Computed values

At the PET-OMat-S (machine-learned potential) level, PtPdSi2 [P4/mmm] shows an elastic Debye temperature of 122.6 K.
At the PBEsol level, cubic Hf3N4 [No. 220] (uniaxial strain ∥ [111]: +2.4%, transverse dimensions constant) shows a hole mass (harmonic mean over directions) of 0.528 m_e, an energy relative to the unstrained cell of 7.487 meV/atom and a uniaxial stress, positive in tension of 8.920 GPa.
According to PET-MAD-S 1.6 (machine-learned potential), TiNb4 [I4/m] has a formation energy of 0.01 eV/atom.
According to TM, In4Al2N3As3 [No. 156] (remark: doubtful: it includes the strain energy of another functional's geometry) has a formation energy of 0.01 eV/atom.
At the r2SCAN+D4 level, C2H6Hg2O6Te2 [No. 15] (at p = 6 GPa) shows a hole mass (harmonic mean over directions) of 1.230 m_e.
At the PBEsol level, Mg3WPd12 [No. 123] shows a volume of 14.8 Å³/atom.
According to HSE06, NiMoF6 [R-3] has a calculated smallest direct gap of 2.340 eV and a largest spin moment on one atom of 1.804 μB.
At the r2SCAN level, MoPd3 [No. 194] shows a density of states within about 0.2 eV of the Fermi level of 0.844 states/eV per atom.